Simulation summary

adlayer of CH3O on the Al-terminated (100) surface of RuAl, in-plane cell area 1.07 nm² / optB88-vdW//rev-vdW-DF2 (remark: not checked against measurements; the surface itself rearranges; at best metastable in rev-vdW-DF2; a forced packing, past saturation) / ΔE_f per adsorbate at θ = 13.0 nm⁻² (ref. CH4(g), H2O(g), H2(g)): 0.49 eV